- SrZrPd₂ (P4/mmm), (110)-oriented surface, t_film = 4.8 Å: HSE06 hybrid DFT (remark: doubtful: it includes the strain energy of another functional's geometry) surface energy 0.82 J/m²
- YZrP₂ (R3̄m): DFT (PBEsol) energy of formation -1.58 eV per atom
- CsAlSe₂ (C2/c), (001)-oriented surface, t_film = 5.5 Å: r2SCAN meta-GGA electron affinity 1.87 eV
- CaRhSiN (P4/nmm), (100)-oriented surface, t_film = 3.9 Å: MACE-MPA-0 (machine-learned potential) surface energy 1.21 J/m²